First-principles data

[HSE06 hybrid DFT] Y2CuGe (Amm2): transverse speed of sound in a polycrystal = 2.987 km/s, elastic Debye temperature = 347.0 K
[DFT (PBEsol)] MoRhCu (Imm2) (remark: doubtful): electron-phonon coupling constant λ = 0.606, electrons' mean free path at 300 K = 4.675 nm
[revM06] ordered Mg0.5Cd0.5Te (No. 160): volume = 34 Å³/atom
[HSE06 hybrid DFT] Cs3Ag2Cl2Br3 (No. 139), +2% strain along [110], no Poisson relaxation: calculated smallest direct gap = 3.870 eV